First-principles data

Crystal, Symmetry, Case, Functional, Remark, Result, experiment
monoclinic As2Hg, C2/m, -, r2SCAN+rVV10, has imaginary modes; without LO-TO splitting, ω_max(Γ) 279 1/cm, -
α-AlF3, R-3c, at 300 K, DFT (r2SCAN), -, phononic part of the thermal conductivity for heat flow along the crystallographic a axis 18 W/m·K; b-axis lattice thermal conductivity 18 W/m·K; lattice part of the thermal conductivity along c 26 W/m·K, "AlF3 (phase not stated): thermal conductivity 0.31 W/(m K) (cross-plane, 0.194-0.544 um film on sapphire)"